{"formula": "hydroxylated monoclinic-phase ZrO2 (-111), bridging OH density 4.5 per nm²", "case": "ordered monolayer of the silanetriol C18H40O3Si (O-H* + R-Si(OH)3 → O-Si(OH)2R* + H2O, R = octadecyl), surface density 2.25 molecules per nm², 1 in each cell", "xc": "BEEF-vdW on rev-vdW-DF2 geometries", "remark": "this kind of calculation missed its lab check; such changes were mostly too negative; the silanes aren't cross-linked; protons moved, so the layer isn't quite the equation's product; includes a rearrangement of the surface", "coating-induced vacuum level shift without band bending [eV]": -0.61}
{"formula": "In(OH)2(H2O)-NHIn(OH)2(H2O) + H2O2(aq) In-N bond-cleavage step without O-O scission, on a cluster model of InN", "case": "3 additional explicit water molecules, 1 M etchant, pathway in which the metal first binds the incoming group", "xc": "PBE0-D3(BJ)/SMD//B3LYP-D4", "remark": "this method missed its lab check; the metal has fewer neighbors than in many solids, so may react far more easily than its film; the metal may hold too few waters; ωB97M-V's barriers on metals are below measured ones; forms with a further bridge, which can be much lower, were left out", "effective activation Gibbs energy at 25 °C (maximum rise above the lowest preceding minimum, reactants included) [kJ/mol]": 56.9, "base-10 logarithm of the per-bond Eyring rate in s⁻¹ at 25 °C and an etchant concentration of 1 mol L⁻¹": 2.8}
{"formula": "monoclinic HfO2", "case": "Ba–C defect pair (BaHf–CO), charge +1, spin 1/2, on the O site with 3 Hf at a mean 2.08 Å, about C1 symmetry, nucleus: Hf with 7 O at 2.03 to 2.24 Å and 1 C at 2.46 Å, 2.46 Å from the atom with the most spin", "xc": "DD-PBE0 on HSE06 geometries", "remark": "this charge is never the stable one; the isotropic part lacks core polarization", "¹⁷⁷Hf isotropic hyperfine parameter a_iso [MHz]": -13.6, "dipolar ¹⁷⁷Hf hyperfine coupling constant T (A∥ = a_iso + 2T) [MHz]": 2.20}
{"formula": "3C-SiC", "sg": "#216", "case": "Mg replacing Si (MgSi), 3C polytype, charge -1, spin 1/2, about C3v symmetry, nucleus: C with 3 Si at 1.86 Å and 1 Mg at 2.20 Å, with the most spin", "xc": "PBEsol on HSE06 geometries", "A_iso(¹³C) [MHz]": 31.5, "axial component b of the carbon-13 hyperfine tensor (A∥ = a + 2b) [MHz]": 39.2, "Voronoi spin population of the atom [electrons]": 0.417}
{"formula": "SiH3(NMe2) adsorbed on α-cristobalite SiO2(101) with 4.9 OCH3 per nm²", "case": "associative (non-dissociative) adsorption at 0.61 nm⁻²", "xc": "r2SCAN+rVV10", "remark": "not checked against measurements; at best metastable, as a reacted form is lower in r2SCAN+rVV10", "ΔE_ads (negative means binding) [eV]": -0.43}
{"formula": "gas-phase ion-pair formation e⁻ + AlMe2(iPr-amd) → AlMe(iPr-amd)⁺ + CH3⁻ + e⁻", "case": "iPr-amd: N,N'-diisopropylacetamidinato", "xc": "PBE0-D3(BJ)//ωB97X-D3(BJ)", "remark": "not checked against measurements", "thermochemical threshold Eth(0 K) [eV]": 8.43}
{"formula": "the aqueous cleavage of the Si-N bond of Si(NHSiH3)F2-NHSiH3 (a cluster model of silicon nitride) by acid hydrolysis with H3O⁺", "case": "3 further explicit waters, etchant at 1 mol/L, a second alternative to the lowest path found, associative path", "xc": "r2SCAN-D4/SMD//B3LYP-D4", "remark": "this method missed its lab check; ωB97M-V's Si-N barriers are far below those from measured etch rates", "effective activation Gibbs energy at 25 °C (maximum rise above the lowest preceding minimum, reactants included) [kJ/mol]": 55.9}
{"formula": "Si-I", "case": "Au–Sb defect pair (AuSi–SbSi), charge +1, spin 1/2, about Cs symmetry, nucleus: Au with 3 Si at 2.41 to 2.42 Å and 1 Sb at 2.61 Å, part of the defect, 2.42 Å from the atom with the most spin", "xc": "HSE06 hybrid DFT", "remark": "the ground state is unsure", "Voronoi spin population of the atom [electrons]": 0.172, "site-projected net spin of s character (PAW sphere) [electrons]": -0.002, "local p-channel spin population (PAW-sphere projection) [electrons]": 0.087, "d-orbital spin population in the atom's PAW sphere [electrons]": 0.028}
{"formula": "Ti3SiC2", "sg": "#194", "case": "interstitial Fe (Fe_i)", "xc": "PBEsol on r2SCAN geometries", "local magnetic moment on Fe [Bohr magnetons]": 0}
{"formula": "amorphous GaF3", "case": "ligand transfer F* + Si(CH3)4 → CH3* + SiF(CH3)3, which hands CH3 to a top Ga atom (originally bonded to 5 F), 1.39 nm² cell", "xc": "HSE06-D3(BJ)//r2SCAN+rVV10", "remark": "not checked against measurements; one site of one small amorphous model", "energy of adsorption before the reaction step (negative if bound) [eV]": -0.58, "ΔE from separated reactants to adsorbed products, prior to desorption [eV]": -0.88, "energy of the separated products relative to the separated reactants, in the most stable surface configuration found [eV]": -1.27}
{"formula": "ZnTe", "sg": "F-43m", "case": "H on Te's site, charge +1, H relaxed off the site, like an interstitial beside a vacancy, no free-carrier scattering, 1e20 defects/cm³", "xc": "PBEsol (partly with r2SCAN force constants) + T-matrix and Boltzmann transport", "remark": "the same calculation in r2SCAN missed its lab check on dopants that give free carriers", "mean rate of pure mass-difference scattering of phonons by defects at 0.5 THz [ns⁻¹]": 0.088, "mean rate of pure mass-difference scattering of phonons by defects at 1 THz [ns⁻¹]": 1.5, "mean rate of pure mass-difference scattering of phonons by defects at 1.5 THz [ns⁻¹]": 10, "mean rate of pure mass-difference scattering of phonons by defects at 2 THz [ns⁻¹]": 36}
{"formula": "Mg-doped wurtzite ZnS with Mg on 41.7% of cation sites", "case": "no applied stress, one quasirandom Zn28Mg20S48 supercell, lowest-energy route found for polarity inversion of 48 f.u., path unconstrained", "xc": "DFT-LDA", "remark": "not checked against measurements", "activation barrier for ferroelectric switching [meV per formula unit]": 71.4}